amorphous HfO2 with 6.7 OH per nm², reaction O-H* + Mo(NtBu)2(NMe2)2 → O-Mo(NtBu)(NHtBu)(NMe2)2* (Mo(NtBu)2(NMe2)2 = bis(tert-butylimido)bis(dimethylamido)molybdenum), 2.39 nm² cell by ωB97M-V//r2SCAN+rVV10 (remark: r2SCAN+rVV10 missed its lab check on barriers; one patch of a glass that a learned potential made) -> transition-state energy relative to the adsorbed state 0.70 eV, E_TS − E(separated reactants) -1.16 eV